Computed values

According to hybrid DFT (HSE06), Mg2IrSi2 (space group P4/mbm) has an atomic volume of 16.0 A^3/atom.
According to r2SCAN+SOC, Ti4ZnPt (space group Cmmm) has an average DOS within approximately ±0.4 eV of the Fermi level of 0.762 states/eV per atom and a ΔE_mix vs. I4/mmm Ti2Pt and I4/mmm Ti2Zn of -0.792 meV per atom.
At the DFT (r2SCAN) level, Li2ClI (space group I-42d) (+3% biaxial strain in the (001) plane, other dimensions held) (remark: without LO-TO splitting) shows a highest optical phonon frequency at Γ of 351 1/cm.
According to AM05, MnGa12 (space group Im-3) has an average DOS within approximately ±0.4 eV of the Fermi level of 0.352 states/eV per atom, a spin polarisation near the Fermi level of 0.71 % and a max. atomic spin moment ms of 0.488 Bohr magnetons.